Simulation summary

FeCoHfSi2 (I-4m2), neutral Si-on-Co antisite, 25-atom cell, from the pure elements by r2SCAN+rVV10 => formation energy 1.8 eV
YScTa2Ir4Sb3P (Pm, No. 6) by PET-OMAD-S (machine-learned potential) => transverse speed of sound in a polycrystal 2.319 km/s, elastic Debye temperature 284.6 K
AgF2H (R-3m), neutral F vacancy, 32-atom cell by mBJ => net spin moment of the cell 1 μB, largest spin moment on one atom 0.052 μB
Ru5Ni (R32) by PBEsol => elastic constant C33 630.4 GPa, elastic constant C44 134.4 GPa, Poisson's ratio (Hill average) 0.283, longitudinal speed of sound in a polycrystal 6.737 km/s, transverse speed of sound in a polycrystal 3.706 km/s, elastic Debye temperature 524.6 K